| crystal | space group | system | theory | remark | result |
|---|---|---|---|---|---|
| KZnCO3F | P-6m2 | on the lattice of KCdCO3F | r2SCAN | doubtful | hole mass (harmonic mean over directions) 2.644 m_e |
| Pb2Ge2Se2TeS | Pm | - | optB88-vdW | - | hole mass (harmonic mean over directions) 0.352 m_e |
| Ga6Al2TeSe7 | P3m1 | +1% biaxial strain parallel to (10-10) | PBE+D3(BJ) | - | hole mass (harmonic mean over directions) 0.272 m_e; energy relative to the unstrained cell 0.844 meV/atom; mean in-plane stress, positive in tension 0.641 GPa |
| YIn5N6 | P2/m | lattice fixed to that of YSc5N6 | PBEsol | doubtful | hole mass (harmonic mean over directions) 0.419 m_e |